DFT results

We ran PBEsol on CuAu-I-type MnPt (remark: not the ground state; without LO-TO splitting) and found that its highest Γ-point phonon frequency is 230 1/cm.
We ran GW (G₀W₀@PBEsol) on Ga4TeSe2S (P3m1) (+3% biaxial strain in the (0001) plane) (remark: doubtful: the gap is so narrow that the bands may be crossed or inverted) and found that its calculated direct band gap is 0.178 eV.
When InAlN2 (R-3m) (+0.5% biaxial strain in the (0001) plane) is calculated with optB88-vdW, the volume per atom is 11.1 A^3/atom.
When Co3Ti3GeSi2 (P-62m) is calculated with PBE, the volume per atom is 13.3 A^3/atom.